Computed values

We ran SevenNet-l3i5 (machine-learned potential) on trigonal Sr2CN2F2 in P-3m1 and found that its formation energy is -2.2 eV per atom.

When Fe4Pt5 in I4/mmm is calculated with r²SCAN, the formation energy is -0.2 eV per atom.

When BaHgSbH in P4/nmm is calculated with PBEsol, the formation energy is -0.5 eV per atom.

When L21 AlCo2Nb is calculated with PBEsol, the formation energy is -0.4 eV per atom.

When orthorhombic Al3GaInN5 in Imm2 is calculated with PET-OMat-S (machine-learned potential), the formation energy is -0.9 eV per atom.

When rhombohedral IrNaS2 in R3m is calculated with r²SCAN, the formation energy is -0.9 eV per atom.

We ran PET-OMAD-S (machine-learned potential) on hexagonal Al3ZnSc3Ge2 in P-62m and found that its formation energy is -0.6 eV per atom.

When ScCdAu4 in F-43m is calculated with optB88-vdW (remark: doubtful: it includes the strain energy of another functional's geometry), the formation energy is -0.3 eV per atom.

When tetragonal NbTaAu5AgS8 in P-4m2 is calculated with r²SCAN, the formation energy is -0.4 eV per atom.

When monoclinic InTl3K2Br6 in C2 is calculated with HSE06, the formation energy is -1.3 eV per atom.

We ran HSE06 on hexagonal InAu5 in P-6m2 and found that its formation energy is 0.0 eV per atom.

When RbNaBr2 in R-3m is calculated with PET-OMat-S (machine-learned potential), the formation energy is -1.8 eV per atom.

We ran rVV10 on trigonal PtTi3S3Se5 in P3m1 and found that its formation energy is -1.0 eV per atom.

We ran r²SCAN on rhombohedral AuCs2Br in R-3m and found that its formation energy is -1.2 eV per atom.

We ran r2SCAN+SOC on In4P3Sb in Pmm2 and found that its formation energy is -0.3 eV per atom.

We ran SevenNet-0 (machine-learned potential) on trigonal Sn2NbBa3O9 in P-3m1 and found that its formation energy is -2.4 eV per atom.